Computed values

When MgZn2Te3 (Pmn21, no. 31) is calculated with PBEsol, the lowest optical phonon at the zone centre (negative if imaginary) is 32.94 cm⁻¹, the mean lattice thermal conductivity at 300 K is 9.258 W/(m K) and the mean lattice thermal conductivity at 300 K with a single isotope of each element is 9.517 W/(m K).